Computed values

formula, case, method, remark, initial-state ΔBE(Zn 1s) vs. the Zn mean in the defect-free film [eV], "ΔEB(Zn 1s, initial state) with respect to the same site in the defect-free cell [eV]"
amorphous InGaZnO4, "Zn atom (bonded to 4 O; to 5 O without the defect; 1.84 Å from the defect) at an O vacancy (charge 0; the missing O was bonded to 2 In and 2 Zn; nearest metals In at 1.4 Å, Zn at 1.8 Å, In at 2.4 Å, Zn at 2.8 Å and In at 3.8 Å)", r²SCAN, not checked against measurements; a learned potential made the glass; with the core hole its sign may differ, 0.36, 0.43